Simulation summary

crystal & case & method & remark & Ti 2p BE shift vs. the same atom without the defect [eV] & Ti 2p chemical shift due to initial-state effects, relative to the same atom in the defect-free system [eV] & Ti 2p chemical shift due to final-state effects, relative to the same atom in the defect-free system [eV] \\
\hline
TiN(001)/a-HfO$_{2}$/TiN(001) MIM structure with 5.2 added oxygen atoms per nm² & Ti atom (bonded to 5 N at 2.00 to 2.15 Å and 1 C at 2.15 Å; bonded to the added C; in the electrode's outer plane) at C on O's site (in the electrode's outer plane) in a stack & PBEsol ΔSCF on r²SCAN geometries & atoms' shifts narrowly missed their lab check; one small model of the interface; the stack has a lower, rebuilt form; includes a wider rearrangement of the stack; atoms move off their sites & -0.42 & -0.14 & -0.28 \\